In6P3SbAs2 (space group P31m), (10-10) facet, slab thickness = 12.8 Å | PBE+D3(BJ) (remark: doubtful: it includes the strain energy of another functional's geometry) | surface energy γ 0.66 J/m²
diniobium carbide (space group P-3m1), (10-10) facet, slab thickness = 5.4 Å | PBEsol (remark: doubtful: it includes the strain energy of another functional's geometry) | surface energy γ 3.33 J/m²
D019 Cd3Mg, (0001) facet, slab thickness = 7.6 Å | PBE | surface energy γ 0.41 J/m²
h-magnesium oxide, (11-20) facet, slab thickness = 7.0 Å | PBE (remark: doubtful: it includes the strain energy of another functional's geometry) | surface energy γ 1.12 J/m²; vs experiment: MgO (Fm-3m): mean surface energy 1 J/m² (298 K, in vacuum)
iron trigallide (space group P42/mnm), (001) facet, slab thickness = 6.6 Å | PET-OMat-S (machine-learned potential) | surface energy γ 1.48 J/m²
Ga2Al2P2AsSb (space group Cm), (010) facet, slab thickness = 4.0 Å | PBEsol | surface energy γ 0.59 J/m²
Ta2O5 (space group Pmmn), (010) surface, 19.7 Å film | PBE | surface energy γ 0.60 J/m²
titanium monosilicide (space group Cmmm), (010) facet, slab thickness = 12.3 Å | PBEsol | surface energy γ 1.38 J/m²